Computed values

a peroxo species hosting self-trapped holes (charge state +2) in reduced-density a-InGaZnO$_{4}$ (5.53 g/cm³) (on atoms up to a few Å from a valence-band-edge O atom initially bound to Ga at 1.83 Å and to Zn at 1.90 and 1.91 Å) was studied in DFT (r2SCAN) (remark: a learned potential made the glass; not checked against measurements, and a related check on crystals missed; one site in one model; the holes would rather be in the valence band), where its transition level (+2/0) below E$_{c}$ equals 1.79 eV and its transition level (+2/0) above E$_{v}$ equals -0.27 eV.

Within DFT (r2SCAN), the (N$_{\mathrm{O}}$ + H$_{\mathrm{i}}$) complex in quartz (silicon dioxide) (P3$_{2}$21, trigonal) (charge state 0) is found to have a ⟨q$_{Bader}$⟩ over 2 O atoms at 3.1 Å from the defect centre of -1.62 e, a ⟨q$_{Bader}$⟩ over 2 O atoms at 3.2 Å from the defect centre of -1.62 e, a q$_{Bader}$(Si) for one atom 3.3 Å from the defect center of 3.23 e and a q$_{Bader}$(Si) for one atom 3.5 Å from the defect center of 3.23 e.